DFT results

With transition-state theory on rev-vdW-DF2//r²SCAN+rVV10, we obtain for the reaction O-H* + Ru(EtCp)2 → O-Ru(EtCp)* + EtCpH (Ru(EtCp)2 = bis(ethylcyclopentadienyl)ruthenium) at a full inhibitor layer of hexamethyldisilazane (bound by SiMe3(NHSiMe3) + H* → SiC3H9* + SiC3H11N; 2.8 per nm²) on OH-terminated amorphous SiO2 (4.1 OH nm⁻²) (1.45 nm² slab cell, gas phase at 10 Pa) (remark: not checked against measurements; from a constrained structure, not a true saddle; one patch of a glass that a learned potential made; the final products' energy is unknown; the slab has a lower form; with estimated vibrations) a log10 of the site-normalised net rate (s⁻¹) at 150 °C, parallel reactions not considered of -63.9, a log10 of the site-normalised net rate (s⁻¹) at 250 °C, parallel reactions not considered of -52.3 and a log10 of the site-normalised net rate (s⁻¹) at 350 °C, parallel reactions not considered of -44.4.